| Compound | Space group | System | Functional | Remark | Result |
|---|---|---|---|---|---|
| monoclinic FeCo47Si23B | #6 | - | r²SCAN | - | ρ_calc 7.71 g/cc; E_compound − E_competing phases 30 meV atom⁻¹; cohesive energy E_c 5.02 eV per atom; N(E_F) 0.45 per eV per atom |
| orthorhombic SrCaTb2Co2Ru2Si4 | #17 | - | r²SCAN | 4f moments left out | maximum local moment m_max 0.13 μ_B; magnetisation μ_0M 0.03 T; abs((N_↑ − N_↓)/(N_↑ + N_↓)) at E_F 8 %; energy by which FM order is favored over the best competing order 7.2 meV per magnetic atom |
| tetragonal NiAs2O4 | #135 | - | r2SCAN+U+rVV10 | - | shear modulus μ 30 GPa; modulus of elasticity 81 GPa |
| monoclinic RbTi3N4 | #14 | - | r²SCAN | - | magnetic moment per atom 0.00 Bohr magnetons per atom |
| hexagonal Cs3Pd3In5 | #187 | - | r2SCAN+rVV10 | - | mean atomic volume 42.0 Å³ per atom |
| L12 Hf3Al | - | (221) surface plane | r²SCAN | - | E_surf 2.07 J m⁻² |
| rhombohedral Th2GeTe | #166 | - | r²SCAN | - | magnetic moment per atom 0.00 Bohr magnetons per atom |
| tetragonal BaSr2PdBO2N | #129 | - | r2SCAN+rVV10 | - | ΔE_f -1.96 eV per atom |
| orthorhombic BaNiO2 | #63 | - | r²SCAN | - | bulk modulus 85 GPa |
| triclinic Li2V7Si4S16 | #1 | gap: HSE06, wavelength: 589, thickness: 500 | r2SCAN+rVV10 with independent particles and HSE06's gap | - | spread of the absorption onset energy E_onset between polarisations 0.10 eV; α(589 nm) 0.00 per μm; maximum theoretical power conversion efficiency (PCE) of a solar absorber layer 500 nm thick 5.7 %; electronic contribution to the relative permittivity at the independent-particle level 5.97 |
| monoclinic RbCuSiS3 | #12 | - | r2SCAN+rVV10 | - | bulk modulus 14 GPa |
| tetragonal MgHg3S4 | #121 | - | r2SCAN+rVV10 | - | ionisation energy of a hydrogen-like donor 5.9 meV; effective Bohr radius of a hydrogenic donor 75.6 Å; effective static dielectric constant seen by a point charge 16.3 |